Computed values

When amorphous C0.53Si0.47 (2.406 g/cc) is calculated with r²SCAN+rVV10 (remark: a learned potential made the glass), the Young's modulus is 208 GPa, the mean bond distance is 1.917 Å, the formation energy per atom (E_form) is 0.334 eV atom⁻¹ and the pressure (p) is -11 GPa.
When amorphous C90B5N5 at 3.338 g/cm³ is calculated with r²SCAN+rVV10 (remark: a learned potential made the glass), the Young's modulus is 840 GPa, the mean coordination number ⟨r⟩ is 3.86, the mean bond distance is 1.530 Å, the formation energy per atom (E_form) is 0.556 eV atom⁻¹ and the pressure (p) is 16 GPa.
When amorphous H50N18Si17C15 at 2.217 g/cm³ is calculated with r²SCAN+rVV10 (remark: a learned potential made the glass), the Young's modulus is 131 GPa, the mean coordination number ⟨r⟩ is 3.70, the mean bond distance is 1.753 Å, the formation energy per atom (E_form) is -0.394 eV atom⁻¹ and the pressure (p) is 9.6 GPa.
We ran r²SCAN+rVV10 on amorphous N38H30B17Si15 at 1.950 g/cm³ (remark: a learned potential made the glass) and found that its Young's modulus is 84.3 GPa, its mean bond distance is 1.607 Å, its formation energy per atom (E_form) is -0.774 eV atom⁻¹ and its pressure (p) is -0.49 GPa.
When amorphous C0.62Si0.24N0.14 (3.075 g/cc) is calculated with r²SCAN+rVV10 (remark: a learned potential made the glass), the Young's modulus is 352 GPa, the mean coordination number ⟨r⟩ is 3.60, the mean bond distance is 1.666 Å, the formation energy per atom (E_form) is 0.173 eV atom⁻¹ and the pressure (p) is 11 GPa.
We ran r²SCAN+rVV10 on amorphous B47C53 (2.710 g/cc) (remark: a learned potential made the glass) and found that its Young's modulus is 435 GPa, its mean coordination number ⟨r⟩ is 4.15, its mean bond distance is 1.611 Å, its formation energy per atom (E_form) is 0.400 eV atom⁻¹ and its pressure (p) is 8.9 GPa.
We ran r²SCAN+rVV10 on amorphous H30N27O10Si33 (2.539 g/cc) (remark: a learned potential made the glass) and found that its Young's modulus is 121 GPa, its mean bond distance is 1.722 Å, its formation energy per atom (E_form) is -0.949 eV atom⁻¹ and its pressure (p) is 5.6 GPa.
We ran r²SCAN+rVV10 on amorphous C0.59B0.2N0.16Si0.05 (2.551 g/cc) (remark: a learned potential made the glass) and found that its Young's modulus is 308 GPa, its mean coordination number ⟨r⟩ is 3.29, its mean bond distance is 1.534 Å, its formation energy per atom (E_form) is 0.123 eV atom⁻¹ and its pressure (p) is 2.2 GPa.
When amorphous C81Si10O9 at 2.781 g/cm³ is calculated with r²SCAN+rVV10 (remark: a learned potential made the glass), the Young's modulus is 340 GPa, the mean coordination number ⟨r⟩ is 3.26, the mean bond distance is 1.543 Å, the formation energy per atom (E_form) is 0.128 eV atom⁻¹ and the pressure (p) is 5.4 GPa.
When amorphous B65N35 (2.676 g/cc) is calculated with r²SCAN+rVV10 (remark: a learned potential made the glass), the Young's modulus is 378 GPa, the mean coordination number ⟨r⟩ is 4.05, the mean bond distance is 1.616 Å, the formation energy per atom (E_form) is -0.525 eV atom⁻¹ and the pressure (p) is 1.9 GPa.
We ran r²SCAN+rVV10 on amorphous C–H (64 at.% C and 36 at.% H, 2.759 g/cc) (remark: a learned potential made the glass) and found that its Young's modulus is 537 GPa, its mean coordination number ⟨r⟩ is 3.81, its mean bond distance is 1.497 Å, its formation energy per atom (E_form) is 0.340 eV atom⁻¹ and its pressure (p) is 39 GPa.
We ran r²SCAN+rVV10 on amorphous B7C93 (3.374 g/cc) (remark: a learned potential made the glass) and found that its Young's modulus is 897 GPa, its mean coordination number ⟨r⟩ is 3.94, its mean bond distance is 1.532 Å, its formation energy per atom (E_form) is 0.569 eV atom⁻¹ and its pressure (p) is 22 GPa.
We ran r²SCAN+rVV10 on amorphous C95Si5 at 3.483 g/cm³ (remark: a learned potential made the glass) and found that its Young's modulus is 859 GPa, its mean coordination number ⟨r⟩ is 3.97, its mean bond distance is 1.566 Å, its formation energy per atom (E_form) is 0.624 eV atom⁻¹ and its pressure (p) is 25 GPa.
We ran r²SCAN+rVV10 on amorphous B29C65N6 (2.743 g/cc) (remark: a learned potential made the glass) and found that its Young's modulus is 435 GPa, its mean coordination number ⟨r⟩ is 3.63, its mean bond distance is 1.545 Å, its formation energy per atom (E_form) is 0.347 eV atom⁻¹ and its pressure (p) is 8.2 GPa.
We ran r²SCAN+rVV10 on amorphous C80H20 at 2.614 g/cm³ (remark: a learned potential made the glass) and found that its Young's modulus is 421 GPa, its mean coordination number ⟨r⟩ is 3.48, its mean bond distance is 1.491 Å, its formation energy per atom (E_form) is 0.403 eV atom⁻¹ and its pressure (p) is 14 GPa.
When amorphous C0.35B0.3N0.27Si0.08 (2.542 g/cc) is calculated with r²SCAN+rVV10 (remark: a learned potential made the glass), the Young's modulus is 255 GPa, the mean coordination number ⟨r⟩ is 3.26, the mean bond distance is 1.554 Å, the formation energy per atom (E_form) is -0.228 eV atom⁻¹ and the pressure (p) is 1.9 GPa.
We ran r²SCAN+rVV10 on amorphous C0.67Si0.25N0.08 (2.118 g/cc) (remark: a learned potential made the glass) and found that its Young's modulus is 162 GPa, its mean coordination number ⟨r⟩ is 3.24, its mean bond distance is 1.683 Å, its formation energy per atom (E_form) is 0.363 eV atom⁻¹ and its pressure (p) is -3.1 GPa.
When amorphous B50N40C10 at 2.961 g/cm³ is calculated with r²SCAN+rVV10 (remark: a learned potential made the glass), the Young's modulus is 479 GPa, the mean coordination number ⟨r⟩ is 3.58, the mean bond distance is 1.541 Å, the formation energy per atom (E_form) is -0.708 eV atom⁻¹ and the pressure (p) is 8.9 GPa.
We ran r²SCAN+rVV10 on amorphous C0.4B0.3N0.3 (2.978 g/cc) (remark: a learned potential made the glass) and found that its Young's modulus is 477 GPa, its mean coordination number ⟨r⟩ is 3.49, its mean bond distance is 1.512 Å, its formation energy per atom (E_form) is -0.132 eV atom⁻¹ and its pressure (p) is 9.8 GPa.
We ran r²SCAN+rVV10 on amorphous C–H (95 at.% C and 5 at.% H, 3.084 g/cc) (remark: a learned potential made the glass) and found that its Young's modulus is 711 GPa, its mean coordination number ⟨r⟩ is 3.69, its mean bond distance is 1.520 Å, its formation energy per atom (E_form) is 0.553 eV atom⁻¹ and its pressure (p) is 12 GPa.
When amorphous C–H (79 at.% C and 21 at.% H, 2.623 g/cc) is calculated with r²SCAN+rVV10 (remark: a learned potential made the glass), the Young's modulus is 451 GPa, the mean coordination number ⟨r⟩ is 3.54, the mean bond distance is 1.499 Å, the formation energy per atom (E_form) is 0.393 eV atom⁻¹ and the pressure (p) is 13 GPa.
When amorphous N37C35Si28 at 3.314 g/cm³ is calculated with r²SCAN+rVV10 (remark: a learned potential made the glass), the Young's modulus is 363 GPa, the mean coordination number ⟨r⟩ is 3.54, the mean bond distance is 1.655 Å, the formation energy per atom (E_form) is -0.298 eV atom⁻¹ and the pressure (p) is 15 GPa.
We ran r²SCAN+rVV10 on amorphous B–C–N–H (57 at.% B, 24 at.% C, 13 at.% N and 6 at.% H, 2.337 g/cc) (remark: a learned potential made the glass) and found that its Young's modulus is 282 GPa, its mean coordination number ⟨r⟩ is 4.06, its mean bond distance is 1.625 Å, its formation energy per atom (E_form) is -0.0415 eV atom⁻¹ and its pressure (p) is 1.3 GPa.
When amorphous Si–C–N–H (5 at.% Si, 79 at.% C, 6 at.% N and 10 at.% H, 2.751 g/cc) is calculated with r²SCAN+rVV10 (remark: a learned potential made the glass), the Young's modulus is 398 GPa, the mean coordination number ⟨r⟩ is 3.41, the mean bond distance is 1.526 Å, the formation energy per atom (E_form) is 0.415 eV atom⁻¹ and the pressure (p) is 9.7 GPa.